Mn$_{2}$KRbF$_{6}$ (space group I-42m) by r2SCAN (remark: not the ground state; doubtful: it includes the strain energy of another functional's geometry) => E$_{mix}$ (ref. KMnF$_{3}$ and RbMnF$_{3}$, both I4/mcm) 1.896 meV per atom